First-principles data

Task: estimate the GGA-PBE result for P2SiZn (space group Pmm2).
Answer: energy relative to the I-42d ordering 48.35 meV atom⁻¹

Q: What does GGA-PBEsol give for CuGaS2 (space group Ama2)?
A: The energy relative to the I-42d ordering is 45.19 meV atom⁻¹.

Q: What does PBE+D3 give for ordered InP0.5As0.5 (space group Pmm2) (remark: doubtful: it includes the strain energy of another functional's geometry)?
A: The energy relative to the I-42d ordering is 5.426 meV atom⁻¹.

Task: estimate the revPBE result for GaLiSe2 (space group Pmn2_1) (remark: doubtful: it includes the strain energy of another functional's geometry).
Answer: energy relative to the I-42d ordering 76.28 meV atom⁻¹

Task: estimate the SevenNet-l3i5 (machine-learned potential) result for As2CdGe (space group Pmn2_1).
Answer: energy relative to the I-42d ordering 49.03 meV atom⁻¹

Q: What does SevenNet-l3i5 (machine-learned potential) give for AgInS2 (space group P-4m2)?
A: The energy relative to the I-42d ordering is 9.130 meV atom⁻¹.

Q: What does GGA-PBE give for MgCdSe2 (space group Pmn21) (remark: doubtful: it includes the strain energy of another functional's geometry)?
A: The energy relative to the I-42d ordering is -2.121 meV atom⁻¹.

Q: What does GGA-PBEsol give for AgGaS2 (space group Amm2)?
A: The energy relative to the I-42d ordering is 129.8 meV atom⁻¹.

Task: estimate the GGA-PBEsol result for CuInSe2 (space group Pmn2_1).
Answer: energy relative to the I-42d ordering 50.76 meV atom⁻¹